According to r²SCAN with semicore states, an O atom (bonded to 1 In, 1 Ga and 2 Zn at 1.98 to 2.18 Å) in amorphous In-Ga-Zn oxide (In:Ga:Zn = 2:1:3) (defect-free, quenched sample 6) (remark: such values missed their lab check; a learned potential made the glass) has a C_Q (e²qQ/h) of ¹⁷O of 4.37 MHz.

According to HSE06 on r²SCAN geometries, an O atom (bonded to 1 In, 1 Ga and 1 Zn; 2.60 Å from the defect) at interstitial H (charge +1; as a hydroxyl; nearest metals Ga at 2.6 Å, Ga at 2.6 Å, In at 2.7 Å, Zn at 2.8 Å and Ga at 2.8 Å) in amorphous In-Ga-Zn oxide (In:Ga:Zn = 2:3:1) (remark: such values missed their lab check; a learned potential made the glass; includes a lasting rearrangement of the glass) has a C_Q (e²qQ/h) of ¹⁷O of 4.28 MHz.

According to LAK on r²SCAN geometries, an O atom (bonded to 1 Ga and 2 Zn at 1.83 to 1.95 Å) in Ga-Zn-O in the amorphous phase (Ga:Zn at. ratio 1:2) (pristine structure from quench run 6) (remark: such values missed their lab check; a learned potential made the glass; the sign means little, as η is near 1) has a C_Q (e²qQ/h) of ¹⁷O of 4.06 MHz.

At the LAK on r²SCAN geometries level, an O atom (bonded to 2 Ga and 1 Zn; 3.94 Å from the defect) at an O vacancy (charge 0; the missing O was bonded to 1 In and 2 Ga; nearest metals In at 1.2 Å, Ga at 1.6 Å, Ga at 3.2 Å, Ga at 3.3 Å and Ga at 3.4 Å) in amorphous oxide with a metal composition of In:Ga:Zn = 1:4:1 (remark: such values missed their lab check; a learned potential made the glass; includes a lasting rearrangement of the glass) shows a C_Q (e²qQ/h) of ¹⁷O of -4.98 MHz.